Computed values

formula	space group	functional	remark	energy of mixing from BaSrAl4O8 and BaSrGa4O8 in the P-31m structure [meV/atom]
AlBaGa3O8Sr	P3, No. 143	HSE06 hybrid DFT	doubtful: it includes the strain energy of another functional's geometry	1.137
Al3BaGaO8Sr	P3, No. 143	HSE06 hybrid DFT	doubtful: it includes the strain energy of another functional's geometry	1.160
Al2BaGa2O8Sr	P-3, No. 147	MACE-MPA-0 (machine-learned potential)	doubtful: the cell and its end members may not have kept one structure	-0.364